crystal & space group & system & method & remark & result \\
\hline
hexagonal zirconium diboride & P6/mmm & O$_{\mathrm{i}}$ diffusion, in the slowest direction, along [001] & RPBE + harmonic transition-state theory on rescaled r2SCAN geometries and vibrations & not checked against measurements & log10 of the diffusivity in m²/s (100 °C) -21.2; log10 of the diffusivity in m²/s (400 °C) -14.6; log10 of the diffusivity in m²/s (800 °C) -11.7; activation energy of diffusion (Arrhenius slope at 400 °C) 1.09 eV; log10 of the diffusion prefactor D0 in m²/s (400 °C) -6.4 \\
tetragonal tantalum metal & P4$_{2}$/mnm & S$_{\mathrm{i}}$ diffusion, in the fastest direction, along [001] & r2SCAN + harmonic transition-state theory & not checked against measurements & log10 of the diffusivity in m²/s (100 °C) -20.4; log10 of the diffusivity in m²/s (400 °C) -14.1; log10 of the diffusivity in m²/s (800 °C) -11.2; activation energy of diffusion (Arrhenius slope at 400 °C) 1.04 eV; log10 of the diffusion prefactor D0 in m²/s (400 °C) -6.3 \\
tetragonal dititanium nitride & P4$_{2}$/mnm & P$_{\mathrm{i}}$ diffusion, at rest P takes a site of N and pushes that atom out, in the fastest direction, along [001] & RPBE + harmonic transition-state theory on rescaled r2SCAN geometries and vibrations & not checked against measurements; the lowest interstitial has a host atom off its site, which may take a high barrier to reach; in the undisturbed crystal it would dissolve less, bind to vacancies more strongly and perhaps move faster; one saddle of the network is mostly a move of host atoms, with an assumed prefactor; a lower path may have been missed; reaching this path from the most stable site may cost more & log10 of the diffusivity in m²/s (100 °C) -16.2; log10 of the diffusivity in m²/s (400 °C) -12.5; log10 of the diffusivity in m²/s (800 °C) -10.7; activation energy of diffusion (Arrhenius slope at 400 °C) 0.62 eV; log10 of the diffusion prefactor D0 in m²/s (400 °C) -7.8 \\
an extra O atom in amorphous Ru72B28 & - & mean over cells, no tunneling & r2SCAN + harmonic transition-state theory & not checked against measurements; a most stable site has a host atom moved to another place, and a lower one may have been missed; an unconverged hop may be higher; leaves out a cell with no converged saddle; for H in metallic glasses such barriers are mostly above the measured ones; a learned potential made the glass; may be off by several orders of magnitude & log10 of the diffusivity in m²/s (25 °C) -36.4; log10 of the diffusivity in m²/s (100 °C) -30.5; log10 of the diffusivity in m²/s (400 °C) -20.0 \\